DFT results

compound	symmetry	case	method	remark	result
MgZn3Se3Te	P3m1	+1% biaxial strain in the (11-20) plane, other dimensions held	DFT-HSE06	-	min. optical phonon freq. at Γ (imag. as negative) 40.93 cm-1
RuNO2F6	Cmmm	at 3 GPa	SevenNet-0+D3(BJ) (machine-learned potential)	-	min. optical phonon freq. at Γ (imag. as negative) -44.06 cm-1
β-GaSe	-	-	r2SCAN+D3(BJ)	-	min. optical phonon freq. at Γ (imag. as negative) 17.92 cm-1
CuHfSi2	P4/nmm	ε_biax = -2.4% in the (001) plane	PET-OMat-S (machine-learned potential)	-	min. optical phonon freq. at Γ (imag. as negative) 99.65 cm-1
Mn2CdSi	P4/mmm	-	DFT-r2SCAN	doubtful	min. optical phonon freq. at Γ (imag. as negative) 93.21 cm-1
SnBi2CaO6	R3	+0.5% [11-20] uniaxial strain	DFT-r2SCAN	-	min. optical phonon freq. at Γ (imag. as negative) 65.44 cm-1; ε∞ (isotropic average) 5.034; mean long-wavelength refractive index 2.244
Ti2YN3	I4/mmm	in the unit cell of YZr2N3	DFT-r2SCAN	-	min. optical phonon freq. at Γ (imag. as negative) -94.24 cm-1
Ti2Ru3Ni	R-3m	-	PET-OMat-S (machine-learned potential)	-	min. optical phonon freq. at Γ (imag. as negative) -76.76 cm-1
GaAuYMg	F-43m	-1% [110] uniaxial strain	MACE-MPA-0 (machine-learned potential)	-	min. optical phonon freq. at Γ (imag. as negative) 77.66 cm-1
1T-PtSe2	P-3m1	[11-20], [0001] shear strain component = +0.75%	optB88-vdW	-	min. optical phonon freq. at Γ (imag. as negative) 161.4 cm-1
Ge2Si2C	R3m	-	DFT-PBEsol	-	min. optical phonon freq. at Γ (imag. as negative) 45.05 cm-1
ZnHgMgSe3	P3m1	-3% biaxial (11-20) strain at constant perpendicular cell length	DFT-HSE06	-	min. optical phonon freq. at Γ (imag. as negative) 25.65 cm-1
ZnMoO4	P2/c	-	DFT-r2SCAN	-	min. optical phonon freq. at Γ (imag. as negative) 90.64 cm-1
CaSrO2	P4/mmm	in the unit cell of CaCdO2	DFT-HSE06	-	min. optical phonon freq. at Γ (imag. as negative) 146.1 cm-1
In5AlAs3Bi3	P3m1	on the lattice of In5AlAs3Sb3	PET-MAD-S 1.6 (machine-learned potential)	-	min. optical phonon freq. at Γ (imag. as negative) 20.53 cm-1
MgBi2O6	C2/m	-	AM05	-	min. optical phonon freq. at Γ (imag. as negative) -72.83 cm-1